[vdW-DF] orthorhombic ordered Ta₀.₅Nb₀.₅As₀.₅P₀.₅ [Imm2, No. 44], (001) biaxial strain, ε = -1.5% (remark: doubtful: the average over energy may be far from the value at the Fermi level itself, and can even change the other way): density of states N(E) averaged over approximately E_F ± 0.2 eV = 0.161 states/eV per atom
[DFT-LDA] cubic CGe₃Ti₄ [P4̄3m, No. 215] (remark: doubtful: the cell is unstable against strain in DFT): single-crystal elastic constant C11 = 87.65 GPa, single-crystal elastic constant C12 = 94.50 GPa, single-crystal elastic constant C44 = -47.16 GPa
[r2SCAN meta-GGA] tetragonal HfNb₂O₆ [P4₂/mnm, No. 136]: formation energy from the elements = -3.14 eV/atom
[PET-OMat-S (machine-learned potential)] TiMo3C4 [P3m1]: isotropic shear modulus μ (Hill approximation) = 55.68 GPa, polycrystalline Young's modulus (Hill) = 152.7 GPa, single-crystal elastic constant C11 = 333.1 GPa, single-crystal elastic constant C12 = 287.8 GPa, single-crystal elastic constant C13 = 94.33 GPa, single-crystal elastic constant C33 = 254.2 GPa
[PBE+D3(BJ)] NaCl-type indium monoselenide: atomic volume = 24.9 A^3/atom
[MACE-MPA-0 (machine-learned potential)] orthorhombic AsBa₂O₆Ta [Pmm2, No. 25]: atomic volume = 15.2 A^3/atom
[DFT-LDA] orthorhombic AlCdInO₄ [Imma, No. 74] (remark: doubtful): directionally averaged hole effective mass (harmonic mean) = 1.377 m₀
[r2SCAN meta-GGA] Zr [Fm-3m]: density of states N(E) averaged over approximately E_F ± 0.2 eV = 1.424 states/eV per atom, avg. Fermi velocity v_F = 4.931 10⁵ m/s
[DFT (PBE)] tetragonal ordered PbHf₀.₅Ti₀.₅O₃ [P4mm, No. 99], +1.5% (100) biaxial strain, out-of-plane dimension fixed: frequency of the lowest Γ-point optical mode (negative values denote imaginary frequencies) = 38.58 1/cm, ε_∞ (isotropic average) = 6.116, directionally averaged long-wavelength refractive index = 2.473
[WC] trigonal C₄Hf₂SiW [P3m1, No. 156], P = 4 GPa: calculated band gap = 0.00 eV
[r2SCAN meta-GGA] cubic AuLiMgSn [F4̄3m, No. 216] (remark: without LO-TO splitting): top zone-centre optical mode = 302 1/cm
[DFT (PBEsol)] hexagonal ReS₂Te₂W [P6̄m2, No. 187] (remark: doubtful: it includes the strain energy of another functional's geometry): formation energy from the elements = -0.15 eV/atom
[r2SCAN meta-GGA] tetragonal O₆Pb₂SbSc [P4/mmm, No. 123], (100) biaxial strain, ε = +3.6%: unit-cell parameter c = 4.219 Å, mass per unit volume = 8.035 g/cm^3, mean nearest-neighbor separation = 2.168 Å, shortest Sc–X distance (X in the first shell) = 2.110 Å, largest Sc–ligand distance in the first coordination shell = 2.123 Å, strain component in the direction normal to (100) = -2.542 %
[PBE+D3(BJ)] hexagonal gold monoselenide (AuSe) [P6₃mc, No. 186]: mass per unit volume = 9.130 g/cm^3, mean nearest-neighbor separation = 2.503 Å, cell length a = 4.022 Å, unit-cell parameter c = 7.164 Å, shortest interatomic distance involving Au = 2.503 Å
[MACE-MPA-0 (machine-learned potential)] rhombohedral zirconium carbide (ZrC) [R3m, No. 160]: energy relative to the P63mc (form 1) phase = 13.14 meV per atom
[DFT-LDA] tetragonal Co₃Nb₂Ta [P4/mmm, No. 123], non-spin-polarized: calculated band gap = 0.00 eV
[PET-OMat-S (machine-learned potential)] rhombohedral Ge₂Li₂MgPb [R3m, No. 160]: frequency of the lowest Γ-point optical mode (negative values denote imaginary frequencies) = 46.41 1/cm
[DFT (PBEsol)] hexagonal ordered LuIn₀.₅Ga₀.₅O₃ [P6̄m2, No. 187] (remark: without LO-TO splitting): top zone-centre optical mode = 685 1/cm
[DFT (PBEsol)] tetragonal ordered Cd₀.₅Zn₀.₅Te [I4̄2d, No. 122]: isotropic shear modulus μ (Hill approximation) = 18.86 GPa, polycrystalline Young's modulus (Hill) = 49.82 GPa, relative energy E_rel (reference: P3m1 structure) = -20.27 meV per atom, Poisson's ratio from the Hill-averaged bulk and shear moduli = 0.321, longitudinal wave speed c_L in a polycrystal = 3.492 km s⁻¹
[r2SCAN meta-GGA] monoclinic ordered In₀.₅Al₀.₅V₂O₄ [C2/m, No. 12]: maximum local spin moment = 2.260 μB
[DFT-LDA] NaAgPdH4 [I-4m2]: calculated band gap = 0.00 eV
[PET-OMat-S (machine-learned potential)] B2S2Te [I41md]: frequency of the lowest Γ-point optical mode (negative values denote imaginary frequencies) = 62.67 1/cm
[PET-OMAD-S (machine-learned potential)] Sr5Cl2Br8 [P4/n]: isotropic shear modulus μ (Hill approximation) = 14.20 GPa, polycrystalline Young's modulus (Hill) = 36.57 GPa, single-crystal elastic constant C11 = 54.67 GPa, single-crystal elastic constant C12 = 23.05 GPa, single-crystal elastic constant C13 = 18.63 GPa, single-crystal elastic constant C33 = 35.64 GPa
[r2SCAN meta-GGA] orthorhombic FeH₂MnO₄ [Pmc2₁, No. 26], uniaxial [010] strain of -1%: calculated band gap = 0.00 eV